Computed values

| compound | symmetry | method | result |
|---|---|---|---|
| lead sesquioxide | No. 14 | DFT (r2SCAN) | lattice thermal conductivity κ_a at 300 K from r2SCAN BTE calculations 1.80 W/m-K; b-axis κ_l at T = 300 K obtained by solving the BTE with the r²SCAN functional 2.16 W/m-K; lattice thermal conductivity along [001] at 300 K obtained by solving the BTE with r2SCAN force constants 2.08 W/m-K; phonon mean-free-path at a normalised accumulated thermal conductivity of 0.5 at 300 K (Peierls–Boltzmann equation, r²SCAN) 17.8 nm; direction-averaged phonon thermal conductivity of the isotopically pure crystal at 300 K from the Boltzmann transport equation with r2SCAN 2.00 W/m-K; τ_4ph⁻¹/τ_tot⁻¹ for heat-carrying modes (r2SCAN-BTE, T = 300 K) 8.5 % |
| AgCuHgSiTe4 | No. 82 | DFT (r2SCAN) | lattice thermal conductivity κ_a at 300 K from r2SCAN BTE calculations 1.00 W/m-K; b-axis κ_l at T = 300 K obtained by solving the BTE with the r²SCAN functional 1.00 W/m-K; lattice thermal conductivity along [001] at 300 K obtained by solving the BTE with r2SCAN force constants 0.98 W/m-K; phonon mean-free-path at a normalised accumulated thermal conductivity of 0.5 at 300 K (Peierls–Boltzmann equation, r²SCAN) 80.7 nm; direction-averaged phonon thermal conductivity of the isotopically pure crystal at 300 K from the Boltzmann transport equation with r2SCAN 1.00 W/m-K; r2SCAN-BTE phonon thermal conductivity at 300 K, maximised over all directions 1.00 W/m-K |
| Cu2ZnGeSe2S2 | No. 5 | DFT (r2SCAN) | lattice thermal conductivity κ_a at 300 K from r2SCAN BTE calculations 6.47 W/m-K; b-axis κ_l at T = 300 K obtained by solving the BTE with the r²SCAN functional 6.40 W/m-K; lattice thermal conductivity along [001] at 300 K obtained by solving the BTE with r2SCAN force constants 6.57 W/m-K; phonon mean-free-path at a normalised accumulated thermal conductivity of 0.5 at 300 K (Peierls–Boltzmann equation, r²SCAN) 199.4 nm; direction-averaged phonon thermal conductivity of the isotopically pure crystal at 300 K from the Boltzmann transport equation with r2SCAN 6.53 W/m-K; τ_4ph⁻¹/τ_tot⁻¹ for heat-carrying modes (r2SCAN-BTE, T = 300 K) 13.1 % |
| copper thiophosphate | No. 31 | DFT (r2SCAN) | lattice thermal conductivity κ_a at 300 K from r2SCAN BTE calculations 4.39 W/m-K; b-axis κ_l at T = 300 K obtained by solving the BTE with the r²SCAN functional 4.17 W/m-K; lattice thermal conductivity along [001] at 300 K obtained by solving the BTE with r2SCAN force constants 5.86 W/m-K; phonon mean-free-path at a normalised accumulated thermal conductivity of 0.5 at 300 K (Peierls–Boltzmann equation, r²SCAN) 144.7 nm; direction-averaged phonon thermal conductivity of the isotopically pure crystal at 300 K from the Boltzmann transport equation with r2SCAN 4.83 W/m-K; τ_4ph⁻¹/τ_tot⁻¹ for heat-carrying modes (r2SCAN-BTE, T = 300 K) 12.8 % |